Calculated properties

orthorhombic Ge₂N₂O (space group Cmc2₁), (010) in-plane biaxial strain of -1% / PBE / hole mass (harmonic mean over directions) 1.492 m_e / energy relative to the unstrained cell 2.208 meV/atom / mean in-plane stress, positive in tension -2.148 GPa
barium monoferrite (BaFe₂S₄) (space group I4/m), (001) in-plane biaxial strain of +1.6% / r2SCAN+rVV10 / hole mass (harmonic mean over directions) 2.092 m_e / largest spin moment on one atom 3.255 μB
orthorhombic Hf₂ZrO₆ (space group Immm) / mBJ (remark: doubtful) / hole mass (harmonic mean over directions) 0.746 m_e
rhombohedral MgZnSi₂O₆ (space group R3), -3.6% strain applied along the [112̄0] axis / PBEsol (remark: doubtful) / hole mass (harmonic mean over directions) 2.005 m_e
orthorhombic CsCdClI₂ (space group Pmmm) / PBE (remark: doubtful) / hole mass (harmonic mean over directions) 0.628 m_e
HgCl (space group I4/mmm), -1% biaxial strain in the (100) plane / r2SCAN+D3(BJ) (remark: doubtful) / hole mass (harmonic mean over directions) 1.149 m_e
wurtzite Si₀.₅Ge₀.₅ / PBEsol / hole mass (harmonic mean over directions) 0.151 m_e
InAl3O6 (space group R3), on the lattice of InGa3O6 / LDA (remark: doubtful) / hole mass (harmonic mean over directions) 3.572 m_e